Computed values

| Crystal | Space group | System | Theory | Remark | Result |
|---|---|---|---|---|---|
| gaseous ScH(OiPr)2 | - | name: hydridodiisopropoxoscandium | binary-encounter-Bethe (BEB) theory on G0W0 levels//ωB97X-D3(BJ) | not checked against measurements | peak total electron-impact ionisation cross-section 25.4 Å²; electron ionization (EI) cross-section peak energy 76 eV |
| monoclinic ScAl7N8 (scandium aluminum nitride) | Cm, No. 8 | Ir substituting for Al (IrAl), ordered alloy, 2a site coordinated by 4 N at an average distance of 1.91 Å, under the growth conditions most favorable for this defect, Δμ_Ir = 0 eV and Δμ_Al = -2.23 eV relative to the elemental phases | r²SCAN with HSE06 band edges | the host itself is unstable; the chemical potentials are unsure; an unsure finite-size correction; not checked against measurements | defect formation energy of the +3 charge state for EF at the valence band edge 0.54 eV; defect formation energy of the -3 charge state for EF at the valence band edge 16.79 eV; defect formation energy of the -4 charge state for EF at the valence band edge 22.00 eV |
| 1,1,1,5,5,5-hexafluoro-2,4-pentanedione (enol tautomer) adsorbed on bare Cu(100) | - | molecular adsorption, coverage 0.99 nm⁻² | vdW-DF2 | - | minimum C-Cu distance between adsorbate C and surface Cu 2.10 Å |
| antipolar orthorhombic HfO2 (space group Pbca) with an anion-site N fraction of 3.12% and a compensating O-site vacancy fraction of 1.56% | - | epitaxially matched to polar-phase (111) at 0% in-plane biaxial strain, oriented to minimize its own energy, Hf32O61N2 cell | HSE06 on r²SCAN+rVV10 geometries | not checked against measurements | highest occupied level relative to that of the polar Pca2_1 film, aligned at the anions 0.04 eV; conduction band minimum relative to that of the polar Pca21 film (aligned at the anions) -0.01 eV |
| additional C atom in a-Ti35Al15N50 | - | in one cell, at the highest saddle of the easiest endless path, with nearby atoms N 1.41, N 1.41, Ti 2.08, Ti 2.24, Ti 2.51 Å away, without zero-point energy | PBEsol on rescaled r²SCAN geometries | not checked against measurements; the glass itself settled at a saddle, which makes this unsure; a most stable site has a host atom moved to another place, and a lower one may have been missed; for H in metallic glasses such barriers are mostly above the measured ones; a learned potential made the glass | diffusivity activation energy (Ea) 2.64 eV |
| Ge(110) with a monolayer of H in on-top sites (one per top-layer Ge) | - | recoil ejection of H from the surface, momentum imparted along the outward normal to the topmost atom, H, held to the surface by 1 H-Ge bond, 1.36 nm² surface cell at 0 K | r²SCAN molecular dynamics | this method missed its lab check on differences between elements' cohesive energies | Eth for recoil ejection 3.29 eV; ratio of threshold recoil energy to frozen-atom removal energy 1.04 |
| surface reaction cyclo[CH2CH2CH2CH2CH2CH](ads) → cyclo[CH2CH2CH2CH2CHCH](ads) + H(ads) on Ti5Si3(0001) with mixed Si/Ti termination | - | - | optB88-vdW//rev-vdW-DF2 | the same calculation in rev-vdW-DF2 missed its lab check; the program warned about an electronic state | transition-state energy relative to the adsorbed reactant 0.97 eV |
| B_i in an Ru(0001)/a-Al2O3/Ru(0001) stack | - | 1.5 Å from the outermost atomic plane of the electrode at interface 1, 10.5×10¹³ cm⁻² | DFT-PBEsol | one site in one model | Bader electron transfer from the defect to the electrode 0.84; Bader partial charge of B 1.46 e |
| hydroxylated hexagonal La2O3(0001) surface with 10.0 OH/nm² | - | band of the O-H stretch of weakly hydrogen-bonded OH bonded to three La (one mode per cell) at the reacting site after the step O-H* + O-HfCl3* → (O)2HfCl2* + HCl (earlier: HfCl4 binds at O-H and loses Cl as HCl), A_cell = 1.2 nm² | r²SCAN+rVV10 | such values missed their lab check in r2SCAN+rVV10; one of several forms of this termination; the product may have lower forms | harmonic wavenumber 3780 cm-1; harmonic frequency ω of the deuterated analog (D for H) 2751 cm-1 |
| zinc-blende SiC | - | P–H defect pair (P_Si–H_i), 3C polytype, charge +1, spin 1/2, about C3v symmetry, nucleus: Si with 4 C at 1.86 to 1.92 Å, 2.66 Å from the atom with the most spin, mean of 3 alike | DFT-HSE06 | this charge is never the stable one; the isotropic part lacks core polarization | ²⁹Si principal hyperfine coupling constant (smallest in magnitude) -35.7 MHz; middle principal silicon-29 HFC value by magnitude -36.8 MHz; silicon-29 hyperfine interaction along the principal axis of strongest coupling -40.1 MHz |
| amorphous gallium-zinc oxide (1:1 Ga:Zn) | - | O atom (bonded to 2 Ga and 1 Zn at 1.83 to 2.05 Å) (the higher in coupling of 2 such), defect-free, melt-quenched sample 5 | r²SCAN with semicore states | such values missed their lab check; a learned potential made the glass | nuclear quadrupole coupling constant C_Q of ¹⁷O 6.45 MHz |
| HfZrO4 (hafnium zirconium oxide) | Pc, No. 7 | La–Ti defect pair (LaHf–TiHf), polar orthorhombic phase, Hf and Zr in alternate (001) planes, charge 0, spin 1/2, about C1 symmetry, nucleus: Zr with 7 O at 2.03 to 2.29 Å, 2.26 Å from the atom with the most spin | PBEsol on HSE06 geometries | a lower, rearranged state exists | atomic spin population (Voronoi partitioning) -0.004 electrons |
| amorphous indium gallium zinc oxide with an atomic ratio of In:Ga:Zn = 1:4:1 | - | O atom (bonded to 2 Ga and 2 Zn; 3.03 Å from the defect) at an O vacancy (charge +2; the missing O was bonded to 2 Ga and 1 Zn; nearest metals Ga at 2.3 Å, Zn at 2.4 Å, Ga at 2.6 Å, Ga at 3.5 Å and Ga at 3.6 Å) | DFT-r2SCAN | such values missed their lab check; a learned potential made the glass; the sign means little, as η is near 1 | nuclear quadrupole coupling constant C_Q of ¹⁷O -2.45 MHz; electric field gradient asymmetry parameter 0.97 |
| amorphous indium-zinc oxide (1:2 In:Zn) | - | O atom (bonded to 1 In and 3 Zn; 3.72 Å from the defect) at an O vacancy (charge +2; the missing O was bonded to 1 In and 3 Zn; nearest metals Zn at 2.1 Å, Zn at 2.3 Å, In at 2.6 Å, Zn at 2.9 Å and Zn at 2.9 Å) | HSE06 on r²SCAN geometries | such values missed their lab check; a learned potential made the glass; the sign means little, as η is near 1 | nuclear quadrupole coupling constant C_Q of ¹⁷O -2.27 MHz |
| interstitial Re in amorphous Ru46W28N26 | - | starting positions at the largest voids, after relaxation, mean over sites | RPBE on r²SCAN geometries | the same calculation in r2SCAN missed its lab check; a learned potential made the glass; single hops understate the barrier to diffusion | migration barrier of the lowest-energy single hop, relative to its starting site 1.43 eV |
| tetragonal RuO2 (ruthenium oxide) | P42/mnm, No. 136 | N hopping between interstitial positions, resting state: N_O + kicked-out O | PBEsol + harmonic transition-state theory on rescaled r²SCAN geometries and vibrations | not checked against measurements; run without spin, though r2SCAN would give the crystal moments; most of the impurity would be trapped at vacancies, so a measured diffusivity would be lower | log10 of the diffusion coefficient in m²/s at 100 °C -23.8; log10 of the diffusion coefficient in m²/s at 400 °C -16.1; log10 of the diffusion coefficient in m²/s at 800 °C -12.5; Arrhenius activation energy Ea of diffusion at 400 °C 1.29 eV; log10 of the diffusion pre-exponential factor D0 (m²/s) at 400 °C -6.5 |
| amorphous indium gallium zinc oxide with an atomic ratio of In:Ga:Zn = 1:2:1 | - | O atom (bonded to 1 In, 2 Ga and 1 Zn; 3.89 Å from the defect) at an O vacancy (charge +2; the missing O was bonded to 2 Ga and 2 Zn; nearest metals Ga at 2.1 Å, Zn at 2.2 Å, Zn at 2.5 Å, Ga at 2.6 Å and Ga at 3.4 Å) | LAK on r²SCAN geometries | such values missed their lab check; a learned potential made the glass | nuclear quadrupole coupling constant C_Q of ¹⁷O -2.25 MHz |
| monoclinic ZrO2 | P21/c | Ge on Zr's site next to interstitial O, charge 0, at a 4-fold site of O, C1 symmetry, local vibrational mode: the only one, mainly a stretch of O-O | DFT-r2SCAN | its lab check passed, but had no case like this; the structure may be metastable in r2SCAN | harmonic wavenumber 970 cm-1; harmonic vibrational frequency with ¹⁸O substituted for ¹⁶O at the defect O atom 946 cm-1; harmonic LVM frequency (¹⁸O instead of ¹⁶O on one atom 1.43 Å away from the defect oxygen) 940 cm-1 |
| free-standing (010) slab of polar orthorhombic (Pca21) HfO2 with 6 cation layers | - | polar axis c, 2×1 cell, bare, doped with 1 Si for Hf per 53 Å² cell, dopants in the outermost cation layer at the face with the higher vacuum level before doping | r²SCAN+rVV10 | this method missed its lab check | energy of segregation from the middle of the slab (negative if exothermic) -1.371 eV per Si |
| hexagonal Co | P63/mmc, No. 194 | unsupported Ø 1.52 nm nanowire with [2-1-10] axial orientation, made, 43-atom repeat unit | DFT-PBEsol | - | fraction of bulk bonds broken in the ideal cut (bond cutoff 2.92 Å) 14 %; fraction of atoms with CN < CN_bulk in the ideal bulk-truncated structure 47 % |
| bare Ru(0001) | - | band of the antisymmetric N-C stretch of CH3 bonded to N (mixed with the rock of CH3 bonded to N; one mode per cell) at the reacting site before the step NMe2* + H* → HNMe2 (earlier: HNMe2 dissociates at a bond to H), 1.0 nm² cell | rev-vdW-DF2 | not checked against measurements | IR intensity per cell with the field normal to the surface 0.1 km/mol |
| a shorted capacitor of tetragonal (P4mm) PbZr0.5Ti0.5O3 (001) between Ni(001) electrodes | - | 16 cation planes thick, ending in (Zr,Ti)O2 below and PbO above, ordered alloy, fcc Ni strained to fit the film, single domain, polarized toward the top interface | LDA on r²SCAN+rVV10 geometries | not checked against measurements | out-of-plane E-field in the film (negative if depolarizing) -1.3 MV/cm |
| the aqueous cleavage of the Si-Ge bond of SiH3-GeH3 (a cluster model of SiGe) by NH2O⁻ | - | 3 further explicit waters, etchant at 1 mol/L, associative path | ωB97M-V/SMD//B3LYP-D4 | this method missed its lab check; the change with temperature is unreliable; ωB97M-V's barriers for Ge and SiGe are far above those from measured etch rates | overall free-energy barrier ΔG‡ (80 °C, largest climb from the reactants or any earlier minimum) 52.8 kJ/mol; common logarithm of the transition-state theory (TST) rate per bond per second in 1 molar etchant at 80 °C 5.1 |
| O3-adsorbed graphite(0001) | - | molecular adsorption, coverage 0.77 nm⁻² | rev-vdW-DF2//r²SCAN+rVV10 | - | adsorption energy E_ads (negative = exothermic) -0.43 eV |
| Si0.5Ge0.5(100)-(2×1), with one Cl on each dimer atom | - | surface Cl atom (bonded to Ge, and to Al of the adsorbate; 0.1 Å above the adsorbate-free surface's top heavy atom) beside reacted AlMe2Cl (split into CH3AlCl2 (with Cl from the slab, on Cl) and CH3 (on Si)), coverage 0.82 per nm² | r²SCAN ΔSCF on r²SCAN+rVV10 geometries | its lab check passed, but had no case like this; one random arrangement of the alloy; other products may be lower | EB(Cl 2p3/2) (adsorbate-free surface E_vac = 0, calibrated to one experimental line) 205.07 eV |
| V_N near the Si3N4/GaN interface on the polar faces of GaN | - | 3.9 Å from the Si3N4/Ga-face GaN(0001) interface (interface 1), on the GaN side | HISS | one site in one model; a metastable level in HSE06; the same calculation in HSE06 missed its lab check | trap energy ET − EV for the +3/+2 transition, with respect to the GaN valence band 0.91 eV; trap energy ET − EV for the +2/+1 transition, with respect to the GaN valence band 0.83 eV |
| bixbyite In2O3 | Ia-3, No. 206 | Al–N defect pair (AlIn–NO), charge +2, spin 1/2, on the In site with 6 O at a mean 2.19 Å, about C1 symmetry, nucleus: In with 5 O at 2.16 to 2.19 Å and 1 N at 2.53 Å, 2.53 Å from the atom with the most spin | DFT-HSE06 | the isotropic part lacks core polarization | ¹¹⁵In hyperfine A-tensor eigenvalue with the smallest absolute value -71.4 MHz; principal ¹¹⁵In hyperfine coupling constant of intermediate magnitude -73.6 MHz; principal ¹¹⁵In hyperfine coupling constant of largest magnitude -78.3 MHz |
| clean ZrN(100) surface after uptake of 9.5 Cl atoms/nm² | - | removal of one surface atom as ZrCl(g), A = 0.84 nm² per surface cell | rev-vdW-DF2//r²SCAN+rVV10 | not checked against measurements; an upper bound | energy cost of removal at the easiest site found, with any ligands abstracted from the surface 8.15 eV |
| SnSSe/PtSe2 heterobilayer (SnSSe on top, Se-Sn-S from the bottom) with the top layer slid 7/12 of the long cell diagonal from AbC CaB stacking | - | upper-case anion and lower-case cation sites, lettered from below, strained to a common lattice, AbC AbC located at 1/3 | r²SCAN+rVV10 | not checked against measurements | relative stacking energy (AbC AbC taken as zero) 3.67 meV per unit cell; d_int (distance between the layers' facing atomic planes) 3.147 Å; dipole potential step (upper vacuum relative to lower vacuum) -237.9 mV |
| O vacancy holding one H in amorphous In-Nb oxide (In:Nb = 5:1) | - | - | DD-PBE0 | a learned potential made the glass; not checked against measurements | standard deviation over sites of the reaction energy per H for filling the vacancy from H2 gas, charge state 0 empty and +1 filled, Fermi level at the CBM 0.38 eV; standard deviation over sites of the reaction energy per H for filling the vacancy from H2 gas, charge state +2 empty and +1 filled, Fermi level at the CBM 0.22 eV |
| reaction Si2H6* → 2 SiH3* on Ni-terminated δ-Ni2Si(100) (axes b < a < c) precovered with 2.9 PF3 per nm² | - | lateral cell area: 1.05 nm² | optB88-vdW//rev-vdW-DF2 | not checked against measurements; the layer rearranges into a higher form than its reference, and a lower one may exist; it may split as it lands | surface reaction energy ΔE, each adsorbate in its own cell -0.45 eV |
| reaction Cu(Me-amd)* → Cu* + Me-amd* on Al-terminated θ-CuAl2(001) precovered with 16.4 H per nm² | - | 1.46 nm² cell, Me-amd: N,N'-dimethylacetamidinate | harmonic transition-state theory on RPBE//rev-vdW-DF2 | the saddle has no imaginary mode on a rigid slab; the surface itself rearranges; the layer rearranges into a higher form than its reference, and a lower one may exist; the search may have missed a lower arrangement of the layer; may include a further rebuilding of the surface; may be too fast, as any rise to the separated fragments isn't counted | log10 of the reactive uptake coefficient at 300 °C, excluding site blocking by the layer 0.0 |